the reaction Al(N(CH3)2)(Me-amd)* → Al(N(CH3)2)* + Me-amd* on Al-terminated θ-CuAl2(001) (Me-amd: N,N'-dimethylacetamidinate) was studied in rev-vdW-DF2, where its transition-state Al–N bond length for the bond being broken equals 2.28 Å, its rigid-slab imaginary frequency at the first-order saddle point, given as a positive number equals 56 1/cm, its transition-state net Bader charge of the adsorbate equals -0.85 e and its zero-point energy correction to the forward activation energy equals 0.02 eV.